Compound	Symmetry	Case	Method	Result
Sn₂GeSiO₈	Cmmm	uniaxial strain ε = -0.75% along [010]	HSE06@PBE	calculated min. direct gap 3.329 eV
TaNbN₂	P6̄m2	-	DFT-PBE	E_form -1.08 eV atom⁻¹
Ba₂ZrTiO₆	Fm3̄m	initial space group R3m	MACE-MPA-0+D3(BJ) (machine-learned potential)	V/N 14.0 A^3/atom
Sr2TiNbO6	P4/mmm	-	DFT (r2SCAN)	length of lattice vector a 5.616 Å; lattice parameter c 3.985 Å; ρ_calc 5.445 g/cm³; average nearest-neighbour interatomic distance 2.148 Å; shortest O nearest-neighbour distance 1.977 Å; longest O–neighbour distance in the first coordination sphere 1.994 Å